Calculated properties

bare 2×2-reconstructed Si(111) containing adatoms and rest atoms, following iodine adsorption to 3.9 × 10¹⁴ cm⁻², 1.53 nm² slab cell
functional: HSE06//r²SCAN+rVV10
remark: a rebuilt layer, which a real surface needn't reach; r2SCAN+rVV10 missed its lab check on level shifts
vacuum level shift relative to the unmodified surface, referenced to the electrostatic potential deep in the slab: 0.34 eV

HBr-adsorbed GaN(10-10) (surface density 4.1 HBr nm⁻², no preadsorbed species), 0.99 nm² slab cell
functional: rev-vdW-DF2//r²SCAN+rVV10
vacuum level shift relative to the unmodified surface, referenced to the electrostatic potential deep in the slab: 1.02 eV

initially bare diamond(100), with symmetric dimers (2×1), after adsorbing 4.0 Cl per nm², 1.01 nm² cell
functional: HSE06//r²SCAN+rVV10
remark: r2SCAN+rVV10 missed its lab check on level shifts; r2SCAN+rVV10's magnetism here may be an artefact
vacuum level shift relative to the unmodified surface, referenced to the electrostatic potential deep in the slab: 0.14 eV

hydroxylated rutile SnO2 (110) surface (4.7 terminal OH/nm², 4.7 bridging OH/nm²) after Br substitution of 4.7 OH/nm², 1.29 nm² slab cell
functional: HSE06//r²SCAN+rVV10
remark: sensitive to the slab's thickness
vacuum level shift relative to the unmodified surface, referenced to the electrostatic potential deep in the slab: 0.62 eV

F-substituted fluorinated rutile GeO2(110) (0.9 O/nm² replaced, 2 F per O, starting from 5.6 terminal and 5.6 bridge-bonded F/nm²), 1.07 nm² slab cell
functional: RPBE//r²SCAN+rVV10
remark: a rebuilt layer, which a real surface needn't reach; sensitive to the slab's thickness
vacuum level shift relative to the unmodified surface, referenced to the electrostatic potential deep in the slab: -0.24 eV

NH2/NH-bearing a-Si3N4 + 1.7 HF(ads)/nm² in a rearranged geometry, 1.16 nm² slab cell
functional: HSE06//r²SCAN+rVV10
remark: a rebuilt layer, which a real surface needn't reach; one patch of a glass that a learned potential made; the starting surface has a lower form
vacuum level shift relative to the unmodified surface, referenced to the electrostatic potential deep in the slab: -0.39 eV

restructured a-Al2O3 with F after substituting 2 F for each of 5.4 O atoms per nm², 1.11 nm² slab cell
functional: RPBE//r²SCAN+rVV10
remark: a rebuilt layer, which a real surface needn't reach; one patch of a glass that a learned potential made
vacuum level shift relative to the unmodified surface, referenced to the electrostatic potential deep in the slab: -0.59 eV

O/Cl:Ge(100)-(2×1) (one Cl on every dimer atom, 18.8 O nm⁻²), 1.28 nm² slab cell
functional: HSE06//r²SCAN+rVV10
remark: a rebuilt layer, which a real surface needn't reach; r2SCAN+rVV10 missed its lab check on level shifts
vacuum level shift relative to the unmodified surface, referenced to the electrostatic potential deep in the slab: -0.21 eV

AlN(10-10) slab, initially bare, with Cl surface coverage of 13.0 atoms per square nanometre, 0.93 nm² slab cell
functional: rev-vdW-DF2//r²SCAN+rVV10
remark: a rebuilt layer, which a real surface needn't reach
vacuum level shift relative to the unmodified surface, referenced to the electrostatic potential deep in the slab: 2.27 eV

hydroxylated m-ZrO2 (001) surface, bridging OH density 7.5 nm⁻², following replacement of 7.5 OH nm⁻² by Br, 1.07 nm² slab cell
functional: rev-vdW-DF2//r²SCAN+rVV10
vacuum level shift relative to the unmodified surface, referenced to the electrostatic potential deep in the slab: 0.88 eV

a rearranged form of fluorinated monoclinic HfO2(-111), with F, after adsorbing 3.1 HF per nm², 1.31 nm² cell
functional: r²SCAN+rVV10
remark: a rebuilt layer, which a real surface needn't reach
vacuum level shift relative to the unmodified surface, referenced to the electrostatic potential deep in the slab: -0.92 eV

initially bare 4H-SiC(11-20) after adsorption of 11.2 H per nm², 1.07 nm² slab cell
functional: HSE06//r²SCAN+rVV10
remark: r2SCAN+rVV10 missed its lab check on level shifts
vacuum level shift relative to the unmodified surface, referenced to the electrostatic potential deep in the slab: -0.78 eV

α-quartz SiO2(0001) with 9.7 F per nm², after replacing 2.8 O per nm² by 2 F each, 1.44 nm² cell
functional: RPBE//r²SCAN+rVV10
vacuum level shift relative to the unmodified surface, referenced to the electrostatic potential deep in the slab: 0.04 eV

reconstruction of the F-bearing fluorinated (10-10) face of hexagonal wurtzite ZnO, after HF adsorption (4.5 molecules nm⁻²), 1.34 nm² slab cell
functional: HSE06//r²SCAN+rVV10
remark: a rebuilt layer, which a real surface needn't reach
vacuum level shift relative to the unmodified surface, referenced to the electrostatic potential deep in the slab: -0.44 eV